First-principles data

| Compound | Symmetry | System | Method | Result |
|---|---|---|---|---|
| Cu2BaO4 | Fmmm, orthorhombic | temperature: 300 | Boltzmann equation in PET-MAD, on a structure that the potential relaxed and DFT didn't | share of the lattice thermal conductivity that is tunnelling between modes at 300 K by the Boltzmann equation in a learned potential 2.44 %; share of the heat-carrying phonons' scattering that is by four-phonon collisions at 300 K by the Boltzmann equation in a learned potential 10.6 %; free path beyond which half of the heat is carried at 300 K by the Boltzmann equation in a learned potential 14.3 nm; lattice thermal conductivity along a at 300 K by the Boltzmann equation in a learned potential 4.75 W/(m K); lattice thermal conductivity along b at 300 K by the Boltzmann equation in a learned potential 3.82 W/(m K); lattice thermal conductivity along c at 300 K by the Boltzmann equation in a learned potential 25.03 W/(m K) |
| Zr3Lu4O12 | P-1, triclinic | - | DFT (r2SCAN) | lattice thermal conductivity along a at 300 K by the Boltzmann equation in r2SCAN 4.74 W/(m K); lattice thermal conductivity along b at 300 K by the Boltzmann equation in r2SCAN 5.43 W/(m K); lattice thermal conductivity along c at 300 K by the Boltzmann equation in r2SCAN 4.35 W/(m K); free path beyond which half of the heat is carried at 300 K by the Boltzmann equation in r2SCAN 55.1 nm; mean lattice thermal conductivity with one isotope of each element at 300 K by the Boltzmann equation in r2SCAN 4.93 W/(m K); share of the heat-carrying phonons' scattering that is by four-phonon collisions at 300 K by the Boltzmann equation in r2SCAN 7.6 % |